Calculated properties

crystal, space group, system, method, remark, result
gas-phase reaction cyclo[C(CH2CH3)CH2CH2CH2CH2CH] → cyclo[C(CH2CH3)CH2CH2CH2CHCH] + H, -, -, a collision-limit estimate on r2SCAN-D4//PBE0-D3(BJ) with Lindemann falloff, not checked against measurements, log10 of the upper limit to the rate constant in s⁻¹ at 300 °C in 100 Pa of N2 -12.1
CH2NCH adsorbed on N-terminated ε-TaN(10-11), -, -, optB88-vdW//rev-vdW-DF2, the same calculation in rev-vdW-DF2 missed its lab check, "energy of formation from CH4(g), NH3(g) and H2(g) 0.48 eV"
diamond cubic elemental silicon, -, "nitrogen–oxygen defect pair (N_Si–O_i), charge 0, C1 symmetry, local vibrational mode: the 3rd highest of 4", PBEsol at r2SCAN's lattice, -, "harmonic vibrational frequency (64-site supercell, single k-point) 661 1/cm"
surface reaction AlHBr* → AlH* + Br* on the Al-terminated γ-TiAl(110) surface, -, -, harmonic transition-state theory on rev-vdW-DF2, this method missed its lab check on barriers, "log10 of the forward rate constant in s⁻¹ at 200 °C 10.9; log10 of the forward rate constant in s⁻¹ at 300 °C 11.2; log10 of the forward rate constant in s⁻¹ at 400 °C 11.5; log₁₀(k_−1/s⁻¹), reverse step, per site with θ = 1 for each reacting adsorbate, T = 300 °C 11.6"
CH3N adsorbed on the Al/Co termination of CoAl(110), -, -, r2SCAN+rVV10//rev-vdW-DF2, the same calculation in rev-vdW-DF2 missed its lab check; the slab's lower magnetic state isn't used, "energy of formation from CH4(g), NH3(g) and H2(g) 0.34 eV"
gas-phase reaction BH2(NEt2) → BH2 + NEt2, -, -, a collision-limit estimate on PBE0-D3(BJ), not checked against measurements, "log10(k∞,max/s⁻¹) at 200 °C -39.7; log10(k∞,max/s⁻¹) at 300 °C -29.4; log10(k∞,max/s⁻¹) at 400 °C -22.2"
aluminum interstitial in amorphous La2Si2O7, -, "charge state q = +1, electron chemical potential at midgap, average over the cells' most stable sites", PBEsol on r2SCAN geometries, not checked against measurements; a learned potential made the glass, formation energy with μ_Al = E(bulk Al) -0.67 eV; solution energy relative to a free Al atom -4.47 eV
amorphous oxide with a metal composition of In:Ga:Zn = 3:1:1, -, "In atom (bonded to 6 O; 2.83 Å from the defect) at interstitial H (charge +1; as a hydroxyl; nearest metals In at 2.6 Å, In at 2.7 Å, In at 2.8 Å, Ga at 2.8 Å and In at 3.0 Å)", DFT-r2SCAN, "not checked against measurements; a learned potential made the glass; without the cell's charged background, about 0.2 eV higher per unit of positive charge; with the core hole its sign may differ", "In 1s XPS binding energy shift (initial-state approximation) referenced to the mean of all In sites in the defect-free film 0.38 eV; ΔEB(In 1s, initial state) with respect to the same site in the defect-free cell 0.35 eV"
"HfO2(-111) (monoclinic, fluorinated, F coverage 18.3 nm⁻²)", -, "C atom (bonded to 3 H and Si; one of 3 alike) of intact adsorbed SiMe3(NMe2), θ = 0.76 nm⁻²", r2SCAN ΔSCF on r2SCAN+rVV10 geometries, "not checked against measurements; the surface is metastable, as it has a lower form; a bond of the surface opens", "binding-energy offset of the C 1s XPS peak from that of C bonded to 3 H and one Si in gas-phase N-(trimethylsilyl)dimethylamine 1.59 eV; C 1s XPS binding energy shift due to initial-state effects, relative to C attached to 3 H and Si in N-(trimethylsilyl)dimethylamine (TMSDMA) vapor 2.49 eV; ΔBE_FS(C 1s) (final-state term, vs C bonded to 3 H and Si in gas-phase Me3SiNMe2) -0.90 eV"
Y dopant on the Hf site at the 180° (100) domain wall in orthorhombic Pca2_1 HfO2, -, "with the tetragonal pattern reversed and the polar layers in register, charge -1, defect at (0, 0, 0) of the non-polar parent's cell, one defect per 51 Å² of wall, wall moving with oxygen crossing the cation plane", r2SCAN+rVV10, not checked against measurements, total barrier to moving the same area of domain wall with no defect present 0.097 eV
antipolar orthorhombic (Pbca) HfO2 co-doped with 12.5 cat.% Gd and 12.5 cat.% Ta, -, "no applied stress, one SQS realization with cell contents Hf24Gd4Ta4O64", DFT (LDA), not checked against measurements, "shortest lattice parameter of the pseudocubic cell 4.981 Å; intermediate pseudocubic lattice parameter 5.034 Å; max(apc, bpc, cpc) 5.196 Å"
transition-state structure for H diffusing into Al3Sc(111) (Al/Sc termination), -, "1.1 H/nm², most stable surface site ↔ most stable subsurface site within the top 2.15 Å", rev-vdW-DF2, -, "ν⊥(H) (lower of two modes perpendicular to the path, fixed host) 846 1/cm; upper transverse-mode frequency of hydrogen in the rigid-lattice approximation 1230 1/cm"
pristine surface of amorphous InGaZnO4, -, "intact adsorbed SiCl4, θ = 0.86 nm⁻²", r2SCAN on r2SCAN+rVV10 geometries, "one small patch, and a learned potential made the glass; at best metastable, as a reacted form is lower", adsorbate-induced VL shift vs. the surface before adsorption 0.38 eV
reaction Al(C2H5)(Cp)* → Al(Cp)* + C2H5* on Al/Ir-terminated IrAl(110), -, -, rev-vdW-DF2, this method puts whole depositions too far uphill, ΔE_rxn (species adsorbed separately) 0.42 eV
amorphous oxide with a metal composition of In:Ga:Zn = 1:3:6, -, "O atom (bonded to 1 Ga and 3 Zn; 3.94 Å from the defect) at interstitial H (charge -1; as a hydroxyl; nearest metals Zn at 2.4 Å, Zn at 2.5 Å, Zn at 2.6 Å, Ga at 2.6 Å and Zn at 3.0 Å)", DFT-r2SCAN, "not checked against measurements; a learned potential made the glass; metals trap two of the electrons, and in HSE06 such forms are almost never as stable as charge +1; includes a lasting rearrangement of the glass; without the cell's charged background, about 0.2 eV higher per unit of positive charge; with the core hole its sign may differ", "O 1s XPS binding energy shift (initial-state approximation) referenced to the mean of all O sites in the defect-free film 0.27 eV; ΔEB(O 1s, initial state) with respect to the same site in the defect-free cell -0.12 eV"
the gas-phase dissociative ionization e⁻ + LaCp → La + Cp⁺ + 2 e⁻, -, -, PBE0-D3(BJ)//ωB97X-D3(BJ), not checked against measurements; a ground state's spin is unsure; an atom's spin-orbit lowering may be too small, thermochemical threshold Eth(0 K) 12.34 eV
"Si0.5Ge0.5(100)-(2×1), with one F on each dimer atom", -, "etch step F2(g) → 2 F (together on a further Si), with the surface's Ge-Si and Si-F parted (the first reaction of F2 near the Ge-Si back bond of (*Si)GeF3; once the site has reacted with 2 F2), initial Si site coordination: 3 Si at 2.35/2.37/2.37 Å + 1 Ge at 2.38 Å, A_cell = 1.22 nm²", r2SCAN+rVV10, one random arrangement of the alloy, ΔZPE_ads (before reaction) 0.02 eV; ZPE correction to the reaction energy (separated reactants → product) 0.08 eV
amorphous HfO2 on amorphous SiO2, -, Hf atom (bonded to 6 O at 1.97 to 2.73 Å; 2.1 Å from the defect's centre; 4.8 Å into the amorphous HfO2 from the interface) at an O vacancy (charge +1; spin moment 1 μB; 5.5 Å into the amorphous HfO2 from the interface) in a stack, HSE06 ΔSCF, atoms' shifts narrowly missed their lab check; one small model of the interface; the mean of any spin-split line; the frozen core made Hf's shifts 21% too large in test molecules, defect-induced shift in the Hf 4f binding energy of the same atom -0.24 eV
isolated neutral Mo–Cd atom pair, -, "interaction energy as a fraction of the bare internuclear repulsion, lowest state identified", scalar-relativistic r2SCAN, not checked against measurements, screening function of the repulsive pair potential at 0.8 Å 0.0159; screening function of the repulsive pair potential at 0.9 Å 0.0108; screening function of the repulsive pair potential at 1 Å 0.00752; screening function of the repulsive pair potential at 1.1 Å 0.00537; screening function of the repulsive pair potential at 1.2 Å 0.00390; screening function of the repulsive pair potential at 1.3 Å 0.00287
nickel monoaluminide, "Pm-3m, cubic", "freestanding 3 nm thick membrane with (100) surface orientation, made, thickness 21 atomic layers, two Al-terminated surfaces, T = 300 K, I ∥ [010], resolved by atomic-sphere weights", DFT-r2SCAN, -, fraction of the ballistic conductance carried by surface states (more than 75% of their weight within 5 Å of the surface) 4 %
amorphous oxide with a metal composition of In:Ga:Zn = 2:3:1, -, "In atom (neighbours O at 2.10, 2.11, 2.14, 2.16, 2.31 and 2.37 Å; nearest metal In at 2.99 Å; 4.02 Å from the defect) at an O vacancy holding one H (charge 0; as H on metal; the missing O was bonded to 2 In, 1 Ga and 1 Zn; nearest metals In at 1.9 Å, In at 2.0 Å, In at 2.6 Å, In at 2.8 Å and Ga at 3.4 Å)", HSE06 on r2SCAN geometries, a learned potential made the glass; this form is never the stable one in HSE06, site-projected s spin magnetisation (PAW sphere) 0.003 electrons; p spin population ρp inside the atom's PAW sphere 0.000 electrons; atomic d spin population ρd within the PAW radius 0.000 electrons
amorphous SiO2 with 4.1 OH/nm², -, "band of the antisymmetric Si-O stretch of O bonded to two Si (the higher in wavenumber of 2 such; one mode per cell) at the reacting site after the step O-H* + O-SiCl3* → (O)2SiCl2* + HCl (earlier: SiCl4 binds at O-H and loses Cl as HCl), cell covering 1.5 square nanometres", rev-vdW-DF2, "such values missed their lab check in r2SCAN+rVV10; one small patch, and a learned potential made the glass; the product may have lower forms", harmonic normal-mode frequency 1011 1/cm
reaction Ru(dmpd)2(g) + 14 O2(g) → Ru(s) + 14 CO2(g) + 11 H2(g), -, "dmpd: 2,4-dimethylpentadienyl", RPBE//rev-vdW-DF2, "this method missed its lab check, putting depositions too far uphill", reaction energy without zero-point or thermal corrections -54.07 eV; reaction Gibbs energy at 200 °C with all gaseous species at partial pressures of 1 bar -61.23 eV; reaction Gibbs energy at 300 °C with all gaseous species at partial pressures of 1 bar -62.38 eV; reaction Gibbs energy at 400 °C with all gaseous species at partial pressures of 1 bar -63.57 eV
Co, P63/mmc, "Ge on Co's site at the prismatic ⟨a⟩ edge dislocation, Burgers vector 1/3⟨11-20⟩, line along [0001], glide plane (1-100), one defect per 8.2 Å of line", r2SCAN on RPBE geometries, this method missed its lab check in other metals; this method wrongly puts fcc cobalt below hcp, dislocation binding energy Eb (Eb > 0 means attraction) 0.33 eV
nickel disilicide, "Fm-3m, cubic", -, DFT-PBEsol, not checked against measurements, combined area of the spin-up and spin-down Fermi surfaces 23.7 Å⁻²; ⟨vF⟩ 8.04 ×10⁵ m/s; density of states at the Fermi level 0.289 states/(eV atom)
gaseous LuI, -, name: lutetium monoiodide, CCSD(T)//ωB97X-D3(BJ), "not checked against measurements; includes a large, rough spin-orbit shift; more diffuse functions might bind the anion more", adiabatic electron affinity Eea 0.50 eV
gas-phase NH3 activation by Ir(CH2CHCH2)(CO)3 through oxidative addition to yield IrH(CH2CHCH2)(NH2)(CO)3, -, -, ωB97M-V//ωB97X-D3(BJ), -, quantum tunnelling correction factor at 100 °C from the Eckart model for the highest transition state 3.4; quantum tunnelling correction factor at 200 °C from the Eckart model for the highest transition state 2; quantum tunnelling correction factor at 300 °C from the Eckart model for the highest transition state 1.6; quantum tunnelling correction factor at 400 °C from the Eckart model for the highest transition state 1.4
wurtzite gallium mononitride, -, "titanium substitutional on gallium (Ti_Ga), net magnetization 0 μB (q = +1), 1 μB (q = 0)", DD-r2SCAN, such values missed their lab check, "vertical photoionisation energy for electron release from charge state 0 1.29 eV; Eem for hole capture at q = 0 (vertical, if radiative) 2.40 eV"
gas-phase reaction Mg(acac)2(NHMe2) → Mg(acac)2 + HNMe2, -, acac: acetylacetonato, PBE0-D3(BJ), -, "Mg-N bond distance to the departing ligand in the reactant complex 2.186 Å; Σ(Wiberg-Mayer bond orders) to the leaving ligand 0.12; relaxed force constant of the breaking bond 74 N/m; net Bader charge on the leaving group in the reactant 0.03 e; vertical bond dissociation energy, electronic energy only 114 kJ/mol"
gaseous ReS2⁻, -, "triplet, anion of: rhenium disulfide", B2GP-PLYP-D3(BJ)//ωB97X-D3(BJ), "the singlet is spin-contaminated, so the true gap is probably about twice this", "singlet–triplet splitting ΔEST (singlet minus triplet, no ZPE) 0.28 eV"
palladium monosilicide, "Pnma, orthorhombic", "site-exchange disorder, LRO parameter 0.75, ordered = 1, random = 0", r2SCAN on PBEsol geometries, "a cell changed shape, which a film might not allow", approximate percentage of the projected density of states at EF on Si atoms 26 %; approximate percentage of the projected density of states at EF on Pd atoms 74 %
"H atom transfer from adsorbed CH2OH to the Si-terminated CoSi2(111) surface, leaving HCHO*", -, -, harmonic transition-state theory on rev-vdW-DF2, this method missed its lab check on barriers, "log10 of the forward rate constant in s⁻¹ at 200 °C 5.8; log10 of the forward rate constant in s⁻¹ at 300 °C 6.9; log10 of the forward rate constant in s⁻¹ at 400 °C 7.7; log₁₀(k_−1/s⁻¹), reverse step, per site with θ = 1 for each reacting adsorbate, T = 300 °C 3.8"